First-principles data

Ca₂IrSi [R3m, #160]
functional: r²SCAN+rVV10
volumetric mass density: 4.54 g/cm^3
energy relative to competing phases: 61 meV atom⁻¹
cohesive energy: 4.85 eV/atom
total density of states (TDOS) at EF: 0.75 per eV per atom

Ba₂Hf₆N₉ [P3̄1m, #162]
functional: r2SCAN meta-GGA
volumetric mass density: 9.77 g/cm^3
energy relative to competing phases: -11 meV atom⁻¹
cohesive energy: 6.77 eV/atom
total density of states (TDOS) at EF: 0.11 per eV per atom

KNaY2ZrSb2Cl2 [P4/nmm]
functional: r2SCAN meta-GGA
volumetric mass density: 4.30 g/cm^3
energy relative to competing phases: 73 meV atom⁻¹
total density of states (TDOS) at EF: 0.42 per eV per atom

Zr₃GeC₂ [P6₃/mmc, #194]
functional: r2SCAN meta-GGA
volumetric mass density: 6.64 g/cm^3
energy relative to competing phases: 0 meV atom⁻¹
cohesive energy: 7.00 eV/atom
total density of states (TDOS) at EF: 0.26 per eV per atom

B2 CoBe
functional: r2SCAN meta-GGA
volumetric mass density: 6.62 g/cm^3
cohesive energy: 4.44 eV/atom
total density of states (TDOS) at EF: 0.848 per eV per atom
experiment: density = 6.307 g/cm³ (X-ray density)

Sr₄Zn₃Al₂Si₁₈ [P23, #195], spin polarisation off
functional: r2SCAN meta-GGA
volumetric mass density: 3.25 g/cm^3
cohesive energy: 4.00 eV/atom

SrMgRuSi2 [P4/nmm]
functional: DFT (PBEsol)
volumetric mass density: 4.63 g/cm^3
energy relative to competing phases: 29 meV atom⁻¹
total density of states (TDOS) at EF: 0.34 per eV per atom

BaLa2Cu2N3 [I4/mmm]
functional: r2SCAN meta-GGA
volumetric mass density: 6.62 g/cm^3
energy relative to competing phases: 109 meV atom⁻¹
cohesive energy: 4.85 eV/atom
total density of states (TDOS) at EF: 0.21 per eV per atom

Sm₄Cd₂PdPtO₁₂ [P1̄, #2]
functional: r2SCAN meta-GGA
volumetric mass density: 8.48 g/cm^3
energy relative to competing phases: 16 meV atom⁻¹

CdZn₃SeS₃ [Cm, #8]
functional: r2SCAN meta-GGA
volumetric mass density: 4.64 g/cm^3
energy relative to competing phases: 31 meV atom⁻¹
cohesive energy: 3.01 eV/atom

K₁₆Mg₁₅AlTe₁₆SCl₁₅ [P1, #1], spin polarisation off
functional: r²SCAN+rVV10
volumetric mass density: 3.15 g/cm^3
cohesive energy: 3.30 eV/atom

Nb3Ge [P4/mmm]
functional: r2SCAN meta-GGA
volumetric mass density: 8.30 g/cm^3
cohesive energy: 6.12 eV/atom
total density of states (TDOS) at EF: 0.671 per eV per atom
experiment: Nb3Ge (β-W type, Pm-3n): density = 8.47 g/cm³ (X-ray density)

Ca3Pb4Se7 [R-3m]
functional: r²SCAN+rVV10
volumetric mass density: 6.40 g/cm^3
energy relative to competing phases: 23 meV atom⁻¹
cohesive energy: 4.06 eV/atom

La₉ThAl₂N₅ [P4/mmm, #123]
functional: DFT (PBEsol)
volumetric mass density: 6.78 g/cm^3
energy relative to competing phases: 23 meV atom⁻¹
total density of states (TDOS) at EF: 0.59 per eV per atom

TaSe [R3̄m, #166]
functional: r²SCAN+D4
volumetric mass density: 10.13 g/cm^3
energy relative to competing phases: 61 meV atom⁻¹
total density of states (TDOS) at EF: 0.34 per eV per atom

HfO₂ [R3̄, #148]
functional: r2SCAN meta-GGA
volumetric mass density: 9.42 g/cm^3
energy relative to competing phases: 144 meV atom⁻¹
cohesive energy: 7.71 eV/atom
experiment: HfO2 (phase not stated): cohesive energy = 7.815 eV per atom (heats of formation); HfO2 (tetragonal, P42/nmc): density = 10 g/cm³

SrPtSi [P2₁3, #198]
functional: r²SCAN+rVV10
volumetric mass density: 7.56 g/cm^3
energy relative to competing phases: -151 meV atom⁻¹
cohesive energy: 5.37 eV/atom
total density of states (TDOS) at EF: 0.17 per eV per atom

ScGeTe [P4/nmm, #129]
functional: r²SCAN+rVV10
volumetric mass density: 6.18 g/cm^3
energy relative to competing phases: 113 meV atom⁻¹
cohesive energy: 4.49 eV/atom
total density of states (TDOS) at EF: 0.47 per eV per atom

Cd₃I₅ [C2/m, #12]
functional: r²SCAN+rVV10
volumetric mass density: 5.47 g/cm^3
energy relative to competing phases: 23 meV atom⁻¹
cohesive energy: 2.05 eV/atom

Rb3Ca2F7 [I4/mmm]
functional: r²SCAN+rVV10
volumetric mass density: 3.53 g/cm^3
energy relative to competing phases: 5 meV atom⁻¹
cohesive energy: 4.71 eV/atom

Zr₄SiC₂N₃ [P3m1, #156]
functional: r2SCAN meta-GGA
volumetric mass density: 6.32 g/cm^3
cohesive energy: 7.06 eV/atom
total density of states (TDOS) at EF: 0.204 per eV per atom

KBa₃Ir₆O₁₉ [R3, #146]
functional: r2SCAN meta-GGA
volumetric mass density: 7.56 g/cm^3
energy relative to competing phases: 13 meV atom⁻¹
cohesive energy: 5.01 eV/atom
total density of states (TDOS) at EF: 0.21 per eV per atom

cubic Zn₃N₂
functional: OFR2
volumetric mass density: 6.52 g/cm^3
total density of states (TDOS) at EF: 0.00 per eV per atom
experiment: density = 6.22 g/cm³ (cubic D5_3 type)

Ir2TaGa [Fm-3m]
functional: r2SCAN meta-GGA
volumetric mass density: 17.16 g/cm^3
energy relative to competing phases: 246 meV atom⁻¹
cohesive energy: 6.67 eV/atom
total density of states (TDOS) at EF: 0.66 per eV per atom

La₄Si₂PO₈Cl [P2₁/m, #11]
functional: r2SCAN meta-GGA
volumetric mass density: 5.16 g/cm^3
energy relative to competing phases: 35 meV atom⁻¹
cohesive energy: 6.54 eV/atom

SrPbSe₂ [I4₁/amd, #141]
functional: r²SCAN+rVV10
volumetric mass density: 6.32 g/cm^3
cohesive energy: 4.14 eV/atom

Zr4TiC5 [R-3m]
functional: DFT (PBEsol)
volumetric mass density: 6.45 g/cm^3
energy relative to competing phases: 37 meV atom⁻¹
total density of states (TDOS) at EF: 0.15 per eV per atom

BaSrI₄ [P2₁2₁2₁, #19]
functional: r²SCAN+rVV10
volumetric mass density: 4.66 g/cm^3
energy relative to competing phases: 22 meV atom⁻¹
cohesive energy: 3.66 eV/atom

Y₈CuSc₇O₁₆(O₂)₈ [Cm, #8]
functional: r2SCAN meta-GGA
volumetric mass density: 4.69 g/cm^3
energy relative to competing phases: 111 meV atom⁻¹
cohesive energy: 6.19 eV/atom

BiBO3 [R-3c]
functional: r2SCAN meta-GGA
volumetric mass density: 6.82 g/cm^3
energy relative to competing phases: 17 meV atom⁻¹
cohesive energy: 5.37 eV/atom

CaNiGa [P4/nmm, #129]
functional: r2SCAN meta-GGA
volumetric mass density: 4.70 g/cm^3
energy relative to competing phases: 26 meV atom⁻¹
cohesive energy: 3.64 eV/atom
total density of states (TDOS) at EF: 0.72 per eV per atom

Ti₂GeO₆ [I4/m, #87]
functional: r2SCAN meta-GGA
volumetric mass density: 4.44 g/cm^3
energy relative to competing phases: 50 meV atom⁻¹
cohesive energy: 6.14 eV/atom